Calculated properties

[transition-state theory on RPBE//r2SCAN+rVV10] β-Si3N4(0001) surface with 6.0 NH2/nm² and 6.0 NH/nm², reaction Ta-N-H* + BCl3 → Ta-N-BCl2* + HCl (next cycle's ligand exchange; following N-H* + TaCl5 → N-TaCl4* + HCl and then N-TaCl4* + NH3 → N-TaCl3(NH2)* + HCl and then N-TaCl3(NH2)* + NH3 → N-TaCl2(NH2)2* + HCl and then N-TaCl2(NH2)2* + NH3 → N-TaCl(NH2)3* + HCl and then N-TaCl(NH2)3* + NH3 → N-Ta(NH2)4* + HCl; the grafted Ta is bonded to one NH of the surface), computational cell spanning 1.50 nm^2 (remark: r2SCAN+rVV10 missed its lab check on barriers): base-10 log of the elementary-step rate constant, in s⁻¹, from the adsorbed initial state at 100 °C = 0.8, base-10 log of the elementary-step rate constant, in s⁻¹, from the adsorbed initial state at 200 °C = 3.3, base-10 log of the elementary-step rate constant, in s⁻¹, from the adsorbed initial state at 300 °C = 4.9, base-10 log of the elementary-step rate constant, in s⁻¹, from the adsorbed initial state at 400 °C = 6.0
[transition-state theory on r2SCAN+rVV10] (101)-oriented alpha-cristobalite SiO2 with a silanol number of 4.9 OH/nm2 (all single silanols), reaction O-Si(SiCl3)Cl2* + tBuOH → O-Si(SiCl3)Cl(OtBu)* + HCl (co-reactant's ligand exchange; following O-H* + Si2Cl6 → O-Si(SiCl3)Cl2* + HCl; the grafted Si is bonded to one O of the surface; SiCl3 = trichlorosilyl), computational cell spanning 1.63 nm^2 (remark: this method missed its lab check on barriers; a higher saddle may lie on the way): base-10 log of the elementary-step rate constant, in s⁻¹, from the adsorbed initial state at 100 °C = 3.5, base-10 log of the elementary-step rate constant, in s⁻¹, from the adsorbed initial state at 200 °C = 5.4, base-10 log of the elementary-step rate constant, in s⁻¹, from the adsorbed initial state at 300 °C = 6.6, base-10 log of the elementary-step rate constant, in s⁻¹, from the adsorbed initial state at 400 °C = 7.5
[transition-state theory on ωB97M-V//r2SCAN+rVV10] Ge(100)-2×1 with both atoms of every dimer capped by a single H, reaction Ge-H* + Zr(NMe2)4 → Ge-Zr(NMe2)3* + HNMe2 (ligand exchange on a hydrogen-ended surface), 1.28 nm² simulation cell (remark: not checked against measurements): log10[k(100 °C)/s⁻¹], starting from the adsorbed state = 6.1, log10[k(200 °C)/s⁻¹], starting from the adsorbed state = 7.5, log10[k(300 °C)/s⁻¹], starting from the adsorbed state = 8.4, log10[k(400 °C)/s⁻¹], starting from the adsorbed state = 9.0
[transition-state theory on HSE06-D3(BJ)//r2SCAN+rVV10] H-covered Si(110) surface, apart from the reacting sites, reaction C2H4(g) → C2H4* (addition to dangling bonds; one C atom bonds to each site) at two top atoms that face each other across a trough (bare Si and bare Si), 1.25 nm² simulation cell (remark: r2SCAN+rVV10 missed its lab check on barriers; the saddle may be that of another motion): log10[k(800 °C)/s⁻¹], starting from the adsorbed state = 10.5, log10[k(1000 °C)/s⁻¹], starting from the adsorbed state = 10.8
[transition-state theory on rev-vdW-DF2//r2SCAN+rVV10] hydroxylated α-Al2O3 (0001) with a bridging OH density of 15.3 nm⁻², reaction O-H* + TiCp(NMe2)3 → O-Ti(C5H5)(NMe2)2* + HNMe2 (first ligand exchange), computational cell spanning 1.37 nm^2 (remark: r2SCAN+rVV10 missed its lab check on barriers; a lower path may exist): base-10 log of the elementary-step rate constant, in s⁻¹, from the adsorbed initial state at 100 °C = -5.8, base-10 log of the elementary-step rate constant, in s⁻¹, from the adsorbed initial state at 200 °C = -1.9, base-10 log of the elementary-step rate constant, in s⁻¹, from the adsorbed initial state at 300 °C = 0.6, base-10 log of the elementary-step rate constant, in s⁻¹, from the adsorbed initial state at 400 °C = 2.4
[transition-state theory on rev-vdW-DF2//r2SCAN+rVV10] Si0.5Ge0.5(001)-(2×1) at the Si in-plane lattice parameter (ε = −2.0%), otherwise clean, reaction AlCl2* → AlCl* + Cl* (decomposition of an adsorbed fragment; the group's Cl moves to a surface Si atom that is two bonds from its site, and its Al atom bonds to a surface Si atom that is bonded to its site) at the two atoms of one dimer (Si-AlCl2 and Si-Cl), 2.36 nm² simulation cell (remark: r2SCAN+rVV10 missed its lab check on barriers; one random arrangement of the alloy; the surface rearranged as it relaxed): log10 of k in 1/s for the activated step at a temperature of 400 °C = 11.0, log10 of k in 1/s for the activated step at a temperature of 600 °C = 11.2, log10 of k in 1/s for the activated step at a temperature of 800 °C = 11.3, log10 of k in 1/s for the activated step at a temperature of 1000 °C = 11.4
[transition-state theory on ωB97M-V//r2SCAN+rVV10] hydroxylated bixbyite In2O3(111), OH_br density = 3.4 nm⁻² (br = bridging), reaction (O)2InMe* + H2O → (O)2In(OH)* + CH4 (co-reactant's ligand exchange; following O-H* + InMe3 → O-InMe2* + CH4 and then O-H* + O-InMe2* → (O)2InMe* + CH4; the grafted In is bonded to three O of the surface), 1.78 nm² simulation cell (remark: r2SCAN+rVV10 missed its lab check on barriers; the barrier may be largely the molecule's release from another site): log10[k(300 °C)/s⁻¹], starting from the adsorbed state = -3.2, log10[k(400 °C)/s⁻¹], starting from the adsorbed state = -0.6